At the harmonic transition-state theory on optB88-vdW//rev-vdW-DF2 level, the reaction CuO(dmap)* → Cu(dmap)* + O* on Cu(111) (dmap: 1-dimethylamino-2-propoxide) (remark: the same calculation in rev-vdW-DF2 missed its lab check on barriers; the saddle has no imaginary mode on a rigid slab) shows a lg(k_fwd/s⁻¹) at 200 °C of 9.6, a lg(k_fwd/s⁻¹) at 300 °C of 10.1, a lg(k_fwd/s⁻¹) at 400 °C of 10.4 and a lg(k_rev/s⁻¹) at 300 °C, site-normalised, unit coverages of 11.8.
According to harmonic transition-state theory on rev-vdW-DF2, the reaction Al(CH3CH(CH2)CH3)3Cl* → Al(CH3CH(CH2)CH3)3* + Cl* on Al/Sc-terminated Al3Sc(111) (remark: this method missed its lab check on barriers; only an estimate, as no saddle converged) has a lg(k_fwd/s⁻¹) at 200 °C of 10.9, a lg(k_fwd/s⁻¹) at 300 °C of 11.3, a lg(k_fwd/s⁻¹) at 400 °C of 11.5 and a lg(k_rev/s⁻¹) at 300 °C, site-normalised, unit coverages of 7.1.
According to harmonic transition-state theory on rev-vdW-DF2, CHCHCHCCCHO(a) → CHCHCHCCCO(a) + H(a) on the Ru(10-11) facet (remark: this method missed its lab check on barriers) has a lg(k_fwd/s⁻¹) at 200 °C of 4.1, a lg(k_fwd/s⁻¹) at 300 °C of 5.8, a lg(k_fwd/s⁻¹) at 400 °C of 7.0 and a lg(k_rev/s⁻¹) at 300 °C, site-normalised, unit coverages of 5.1.
According to harmonic transition-state theory on r²SCAN+rVV10//rev-vdW-DF2, the bond-breaking step that turns adsorbed SiHI into adsorbed SiH plus iodine adatom on Ni/Si-terminated NiSi(111) (remark: the same calculation in rev-vdW-DF2 missed its lab check on barriers) has a lg(k_fwd/s⁻¹) at 200 °C of 9.1, a lg(k_fwd/s⁻¹) at 300 °C of 9.8, a lg(k_fwd/s⁻¹) at 400 °C of 10.2 and a lg(k_rev/s⁻¹) at 300 °C, site-normalised, unit coverages of -0.3.